HCO* → CO* + H* on Rh(111) precovered with 6.0 × 10¹⁴ CO cm⁻², surface cell area 1.01 nm² | r²SCAN+rVV10//rev-vdW-DF2 (remark: the same calculation in rev-vdW-DF2 missed its lab check on clean surfaces' barriers; the slab's lower magnetic state isn't used) | forward barrier E_a,fwd, referenced to the adsorbed reactant 0.46 eV | E_a of the reverse step, with the products adsorbed apart as the reference 1.39 eV | transition-state destabilisation relative to the clean surface, both energies referenced to the gas (positive = less stable) 0.15 eV
cyclo[C(CH2CH3)CCHCHCH]* → cyclo[C(CHCH3)CCHCHCH]* + H* on Ru(10-15) | r²SCAN+rVV10//rev-vdW-DF2 (remark: the same calculation in rev-vdW-DF2 missed its lab check) | forward barrier E_a,fwd, referenced to the adsorbed reactant 0.49 eV
reaction Mo(N(CH3)2)4* → Mo(N(CH3)2)3* + N(CH3)2* on Mo(110) | rev-vdW-DF2 (remark: this method missed its lab check) | forward barrier E_a,fwd, referenced to the adsorbed reactant 0.05 eV | E_TS relative to the gas-phase reactant -3.96 eV
reaction Al(C2H5)2(acac)* → Al(C2H5)(acac)* + C2H5* on Al-terminated θ-CuAl2(001), acac: acetylacetonate | rev-vdW-DF2 (remark: this method missed its lab check) | forward barrier E_a,fwd, referenced to the adsorbed reactant 0.69 eV | E_TS relative to the gas-phase reactant -1.32 eV
*CH2NH2 → *CH2NH + *H over Ir(111) | r²SCAN+rVV10//rev-vdW-DF2 (remark: the same calculation in rev-vdW-DF2 missed its lab check) | forward barrier E_a,fwd, referenced to the adsorbed reactant 1.35 eV
reaction Ti(cyclo[CCHCHCHCH])(CH3)2(Cp)* → Ti(CH3)2(Cp)* + cyclo[CCHCHCHCH]* on N/Ti-terminated TiN(100) | rev-vdW-DF2 (remark: this method missed its lab check; only an estimate, as no saddle converged) | forward barrier E_a,fwd, referenced to the adsorbed reactant 0.65 eV
SiH3N(CH3)2_ad → SiH2N(CH3)2_ad + H_ad on TiSi2(021) (C49 phase, Si termination, axes b > c > a) | RPBE//rev-vdW-DF2 (remark: the surface itself rearranges) | forward barrier E_a,fwd, referenced to the adsorbed reactant 0.10 eV | E_TS relative to the gas-phase reactant 0.08 eV
reaction Ir(CH3C(O)CHC(CH2)O)(acac)2* → Ir(acac)2* + CH3C(O)CHC(CH2)O* on Al/Ir-terminated IrAl(110), acac: acetylacetonate | optB88-vdW//rev-vdW-DF2 (remark: the same calculation in rev-vdW-DF2 missed its lab check; the barrier may be far too high, as the path may not begin at the reactant's lowest pose; only an estimate, as no saddle converged) | forward barrier E_a,fwd, referenced to the adsorbed reactant 0.28 eV
splitting of chemisorbed MoOBr4 into adsorbed MoBr4 and an oxygen adatom on Si-terminated MoSi2(112) with the tetragonal structure | r²SCAN+rVV10//rev-vdW-DF2 (remark: the same calculation in rev-vdW-DF2 missed its lab check; the surface itself rearranges; a lower path, on which other bonds change too, may exist; only an estimate, as no saddle converged) | forward barrier E_a,fwd, referenced to the adsorbed reactant 0.31 eV
CH3N(CH2)CH2CHN(C)CH3* dissociation to CH3N(C)CHCH2N(CH2)CH2* + H* on the CoAl(110) surface exposing both Al and Co | optB88-vdW//rev-vdW-DF2 (remark: the same calculation in rev-vdW-DF2 missed its lab check) | forward barrier E_a,fwd, referenced to the adsorbed reactant 0.76 eV
the reaction Al(dmap)* → Al* + dmap* on Al/Ni-terminated NiAl(110), dmap: 1-dimethylamino-2-propoxide | RPBE//rev-vdW-DF2 (remark: DFT didn't follow the whole path) | forward barrier E_a,fwd, referenced to the adsorbed reactant 2.43 eV
the reaction CCHCHCHC* → CHCHC* + CHC* on Al-terminated Al3Ti(110) | rev-vdW-DF2 (remark: this method missed its lab check) | forward barrier E_a,fwd, referenced to the adsorbed reactant 1.22 eV